Calculated properties

Task: estimate the r2SCAN meta-GGA result for intermetallic ZrFeZn in Imma.
Answer: N_4d(EF) of Zr in states/(eV·Zr atom) 0.86, N_3d(EF) of Fe in states/(eV·Fe atom) 0.79 and N_3d(EF) of Zn in states/(eV·Zn atom) 0.021

Q: What does r²SCAN+rVV10 give for Cs3RbTh2Te6 (cesium rubidium thorium telluride) in C2/m?
A: The ΔHf is -1.4 eV/atom.

Task: estimate the r2SCAN meta-GGA result for Na3TaS4 in Fdd2.
Answer: ΔHf -1.4 eV/atom

Task: estimate the r²SCAN+rVV10 result for Ba2Sr3CaS6 (barium strontium calcium sulfide) in C2/m.
Answer: bulk/shear modulus ratio 1.60, longitudinal wave speed cL 5.03 km/s, vt 2.94 km/s, average sound speed v_avg 3.26 km/s, Debye temperature TD 318 K and minimum lattice thermal conductivity 0.65 W m-1 K-1

Task: estimate the r2SCAN meta-GGA result for intermetallic PtAgZn4 in C2/m.
Answer: main component Vzz of the EFG tensor at Ag 4.26 ×10²¹ V/m² and EFG asymmetry parameter η at the Ag site 0.43

Q: What does r2SCAN meta-GGA give for Ca3LaSn12 in P4/mmm?
A: The n(Sn 5p) per atom summed over filled states is 2.6 and the Sn 5p-band center vs. EF (occupied states) is -2.89 eV.

Q: What does r²SCAN+U give for SrNiPdO4 (strontium nickel palladium oxide) in Imma?
A: The atomic volume is 13 Å^3/atom.

Q: What does r²SCAN+rVV10 give for Sr2MnAlTe5 (strontium manganese aluminum telluride) in Cmc21?
A: The magnitude of the Mn spin magnetic moment with spin-orbit coupling is 4.19 μ_B and the total spin moment M_spin with spin–orbit coupling (SOC) is 4.06 μB per formula unit.

Q: What does r2SCAN meta-GGA give for intermetallic Ba2In4GaAl3 in P-4m2?
A: The interband contribution to ε2 at 0.5 eV is 40, the interband contribution to ε2 at 0.75 eV is 31, the interband contribution to ε2 at 1 eV is 21, the interband contribution to ε2 at 1.25 eV is 23, the interband contribution to ε2 at 1.5 eV is 28 and the interband contribution to ε2 at 2 eV is 28.

Q: What does r²SCAN+rVV10 give for C14H20CaO2 in Fdd2?
A: The pressure derivative of the band gap is -59.7 meV/GPa, the calculated dE_g/d ln V is 0.70 eV, the calculated volume deformation potential of the minimum direct band gap is 0.55 eV and the modulus of hydrostatic compression is 11.7 GPa.

Q: What does r²SCAN+rVV10 give for C2H20GaNO14S2 in P21?
A: The average Bader charge of N is -1.10 e, the average Bader charge of H is 0.47 e, the average Bader charge of Ga is 2.11 e, the average Bader charge of C is 0.26 e, the average Bader charge of O is -1.36 e and the average Bader charge of S is 4.07 e.

Task: estimate the r²SCAN+rVV10 result for Sn4GeS6 in Cc.
Answer: energy offset between the first and second valence bands 0.13 eV

Task: estimate the r2SCAN meta-GGA result for MnCoP2 (manganese cobalt phosphide) in Pmc21.
Answer: ΔHf -0.5 eV/atom

Task: estimate the r2SCAN meta-GGA result for Y2Se2S in Cmcm.
Answer: mh* (∥ c) 0.32 m_e, effective mass of holes in the b direction 1.1 m_e and m*h,a 1.1 m_e

Task: estimate the r²SCAN shifted to the HSE06 gap result for Rb3YF7 in Cm.
Answer: refractive index at 589 nm in a direction 20° from the a axis 1.41, refractive index n for 589 nm light polarised at 61° to the c axis 1.46 and index of refraction along b at a wavelength of 589 nm 1.56

Task: estimate the HSE06 hybrid DFT result for VCdSbO6 in P-31c.
Answer: calculated direct band gap 3.12 eV, calculated SOC-corrected band gap 2.92 eV and calculated direct band gap with SOC 3.11 eV

Task: estimate the HSE06 hybrid DFT result for LiAg3Pd3O8 in C2/m.
Answer: calculated direct band gap 1.42 eV, calculated SOC-corrected band gap 1.21 eV and calculated direct band gap with SOC 1.42 eV

Q: What does r2SCAN meta-GGA give for TiO2-B?
A: The average Bader volume of Ti is 7.1 Å3 and the average Bader volume of O is 14.1 Å3.

Q: What does r2SCAN meta-GGA give for the Mössbauer hyperfine parameters of 119Sn in SnWO4 (tin tungsten oxide) in P21/c?
A: The isomeric shift of Sn referred to CaSnO3 or SnO2 is 3.75 mm/s, the Sn quadrupole splitting is 1.36 mm/s, the main component Vzz of the EFG tensor at Sn is -16.4 ×10²¹ V/m² and the EFG asymmetry parameter η at the Sn site is 0.12.

Q: What does r2SCAN meta-GGA give for intermetallic Mg12RhZn6 in R-3?
A: The rigidity modulus is 21.3 GPa, the elastic modulus is 56.4 GPa, the Poisson's ratio σ is 0.33, the density is 3.69 g/cm3, the modulus of hydrostatic compression is 53.6 GPa and the universal anisotropic index is 2.5.

Task: estimate the r2SCAN meta-GGA result for CaIrZnSn in Cmc21 (remark: metallic, and in good metals electrons carry most of the heat).
Answer: bulk/shear modulus ratio 2.15, longitudinal wave speed cL 3.63 km/s, vt 1.95 km/s, average sound speed v_avg 2.17 km/s, Debye temperature TD 237 K and minimum lattice thermal conductivity 0.56 W m-1 K-1

Q: What does r2SCAN meta-GGA give for intermetallic Y5PtGa2 in Pbam?
A: The main component Vzz of the EFG tensor at Ga is 6.73 ×10²¹ V/m², the EFG asymmetry parameter η at the Ga site is 0.04, the Ga NQCC (absolute value) is 27.8 MHz and the highest-frequency Ga NQR line is 13.9 MHz.

Task: estimate the r2SCAN meta-GGA result for YRu2As2 in I4/mmm.
Answer: minimum Ru–As interatomic distance 2.42 Å and minimum Y–As interatomic distance 3.21 Å

Q: What does r2SCAN meta-GGA give for Sr6PtAg5 in Cmmm?
A: The DOS at EF is 0.70 per eV per atom.

Task: estimate the r²SCAN+rVV10 result for BiO4I in Pca21.
Answer: average Bader volume of Bi 17.9 Å3, average Bader volume of I 14.8 Å3 and average Bader volume of O 13.9 Å3

Task: estimate the r2SCAN meta-GGA result for YIr3P2 (yttrium iridium phosphide) in C2/m.
Answer: ΔHf -1.0 eV/atom

Task: estimate the HSE06 hybrid DFT result for Ag2MgTiS4 (silver magnesium titanium sulfide) in I-4.
Answer: calculated direct band gap 2.77 eV and calculated SOC-corrected band gap 2.36 eV

Task: estimate the r2SCAN meta-GGA result for LiAgC2 (lithium silver carbide) in P-6m2.
Answer: main component Vzz of the EFG tensor at C -4.86 ×10²¹ V/m² and EFG asymmetry parameter η at the C site 0.00

Task: estimate the r2SCAN meta-GGA result for Pt2Cu5B (platinum copper boride) in Pbam.
Answer: atomic volume 12 Å^3/atom

Q: What does r²SCAN+rVV10 give for Ba2AsN2 in C2/m?
A: The net spin moment is 0.0 Bohr magnetons per atom.

Task: estimate the r2SCAN meta-GGA result for NaGaP (sodium gallium phosphide) in C2/m.
Answer: main component Vzz of the EFG tensor at Na 0.51 ×10²¹ V/m², EFG asymmetry parameter η at the Na site 0.73, Na NQCC (absolute value) 1.29 MHz, highest-frequency Na NQR line 0.702 MHz, main component Vzz of the EFG tensor at Ga -5.83 ×10²¹ V/m² and EFG asymmetry parameter η at the Ga site 0.77

Task: estimate the r²SCAN+rVV10 result for C6H10N8S2 in C2/c.
Answer: energy above the hull (EAH) 294 meV atom⁻¹, cohesive energy Ec 4.32 eV/atom and density 1.63 g/cm3